Calculated properties

When antipolar o-ZrO2 (Pbca) doped with 6.25 cat.% Gd and with F on 3.12% of the anion sites (zero pressure, one Zr30Gd2O62F2 SQS) is calculated with DFT-LDA (remark: not checked against measurements), the ΔE relative to the polar Pca2_1 phase is -10.7 meV per formula unit.
We ran r2SCAN+rVV10 on the reaction O(surface) + 2 HCl(g) → 2 Cl(surface) + H2O(g) on formerly bare MgO(100) after exchanging 5.7 O per nm² for Cl at 2 Cl per O (simulation cell with a 1.41 nm² cross-section parallel to the surface) (remark: not checked against measurements; a rebuilt layer, which a real surface needn't reach) and found that its integral reaction energy at this coverage, averaged from zero coverage is -1.10 eV and its mean differential reaction energy over the coverage step from 2.8 per nm² to this coverage is -0.99 eV.
We ran r2SCAN+rVV10 on polar orthorhombic (Pca21) HfO2 with N on 6.25% of the anion sites and compensating vacancies on 3.12% of the O sites (stress-free, Hf32O58N4 cell, uniform polarization reversal with the polar and spacer layers swapping roles) and found that its mean distance moved by the anions relative to the cations is 0.499 Å and its Z* of an anion averaged over its travel is -2.01 e.
When O_i diffusion in Al3Ti (I4/mmm) (highest saddle point along the three-dimensional migration path, O with 2 Al in its first coordination shell) is calculated with r2SCAN meta-GGA, the lower vibrational energy ħω of O perpendicular to the migration path (host atoms fixed) is 20 meV and the higher O vibrational frequency ħω normal to the jump path in a rigid host lattice is 104 meV.
We ran optB88-vdW//rev-vdW-DF2 on the reaction CHNH2* → CHNH* + H* on Hf/N-terminated HfN(100) (remark: not checked against measurements; the program warned about an electronic state) and found that its ΔE of reaction with adsorbates at infinite separation is -1.13 eV.
We ran ωB97M-V//ωB97X-D3(BJ) on the dissociative attachment process e + CHF2CF2 → F⁻ + CHF2CF in the gas phase (parent molecule: 1,1,2,2-tetrafluoroethyl radical) (remark: not checked against measurements) and found that its thermochemical reaction threshold ΔE(0 K) is 1.38 eV.
We ran r2SCAN+rVV10 on the reaction O-[C4H11Si]* + MoCl5 → O-MoCl4* + [C4H11Si]Cl at a full inhibitor layer of butylsilane (bound by SiH3(nBu) + H* → SiC4H11* + H2; 2.7 per nm²) on amorphous Al2O3 with 7.2 OH/nm² (cell footprint 1.11 nm²) (remark: an unconfirmed saddle; one patch of a glass that a learned potential made; the slab has a lower form) and found that its Bader partial charge on the reacting O atom in the transition-state structure is -1.34 e, its Bader partial charge on the reacting Si atom in the transition-state structure is 2.87 e, its Bader partial charge on the reacting Mo atom in the transition-state structure is 2.21 e and its Bader partial charge on the reacting Cl atom in the transition-state structure is -0.64 e.
We ran PBEsol ΔSCF on r2SCAN+rVV10 geometries on a C atom (bonded to H and 2 N, and to W of the surface) of intact adsorbed imidazole on adsorbate-free W (110) facet (adsorbed at a surface density of 0.88 × 10¹⁴ per cm²) (remark: not checked against measurements) and found that its core-level C 1s binding-energy shift (relative to C bonded to H and 2 N in gaseous imidazole, after adding the adsorbate-free surface's work function) is -1.66 eV.
When the [B(OH)F2-OSiH3]⁻ + OH⁻ reaction (B–O bond cleavage, aqueous, cluster model of borosilicate glass) (1 M etchant, +3 explicit H2O, dissociative route) is calculated with ωB97M-V/SMD//B3LYP-D4 (remark: this method missed its lab check; continuum solvation is poor at so high a charge), the reactant-complex free energy at 25 °C, referenced to the free reactants is 30.6 kJ mol⁻¹, the Gibbs energy of the first transition state relative to the separated reactants (B-O breaks, 25 °C) is 89.6 kJ/mol, the Gibbs free energy of the intermediate (bond cleaved, nothing in its place) relative to the separated reactants at 25 °C is 71.8 kJ mol⁻¹, the ΔG_TS2 (B-O bond forming + H transfer, T = 25 °C, relative to the free reactants) is 92.0 kJ mol⁻¹ and the ΔGPC relative to isolated reactants (T = 25 °C) is 10.4 kJ mol⁻¹.
We ran r2SCAN meta-GGA on the Ga-Zn pair (Ga_Si–Zn_Si) in diamond cubic Si (Fd-3m) (global-minimum configuration found for each charge state) and found that its P_min (q = 0), lowest principal value of the elastic dipole tensor Pij (P > 0 for expansion) is -2.5 eV, its intermediate principal elastic dipole component, charge 0 (sign convention: positive = expansive) is 4.0 eV and its highest principal component of the elastic dipole tensor, P_max (charge state 0, positive for expansion of the host) is 10.7 eV.
We ran RPBE//r2SCAN+rVV10 on the reaction SiH2Cl* → SiHCl* + H* (decomposition of an adsorbed fragment; the group's H moves to a surface Si atom that is three or more bonds from its site, and its Si atom bonds to a surface Ge atom that is two bonds from its site) at the two atoms of one dimer (Si-SiH2Cl and Si-Cl) on otherwise clean Si(001)-(2×1) with one Ge substituent in the nearest equivalent top site unbonded to the site (cell cross-section 2.36 nm² parallel to the surface) (remark: not checked against measurements; a bare dimer is flat rather than buckled in some state) and found that its E_rxn is 0.03 eV and its ΔE to the best-site product found is -0.70 eV.
We ran PW6B95-D3(BJ)//ωB97X-D3(BJ) on an intermediate of the gas-phase ligand exchange Mo(CH2CHCH2)Cp(CO)2 + AlCl3 → MoCpCl(CO)2 + Al(CH2CHCH2)Cl2 (spin multiplicity 1, containing both the breaking and the forming bonds) (remark: not checked against measurements) and found that its relative enthalpy at 298 K (vs. separated reactants) is -41.2 kJ mol⁻¹.